First-principles data

| compound | space group | system | functional | remark | result |
|---|---|---|---|---|---|
| Si3C5 | P-43m | biaxially strained by -1.5% in the (001) plane | HSE06@PBE | - | computed smallest direct gap 2.167 eV |
| ordered Al0.5Ga0.5Bi | P3m1 | - | PET-OMat-S (machine-learned potential) | without LO-TO splitting | highest zone-center phonon 263 cm⁻¹ |
| PbCdCl4 | P2/m | - | PBE0 | - | computed smallest direct gap 5.335 eV |
| ordered W0.5Mo0.5O3 | P4cc | +1.5% strain along the [001] axis, no transverse cell relaxation | AM05 | doubtful | electron effective mass 0.22 electron masses |